Calculated properties

an O-vacancy–F complex near the interface of SiO2 on the basal polar faces of 4H-SiC (a-SiO2, 0.7 Å from interface 2 with the C-terminated (000-1) face of 4H-SiC) was studied in r2SCAN (remark: one site in one model; shallow levels aren't counted; its depth differs with its charge), where its equilibrium charge state for E_F = E_VBM of 4H-SiC equals 0.00 e and its stable charge state for E_F at the 4H-SiC conduction band minimum equals -1 e.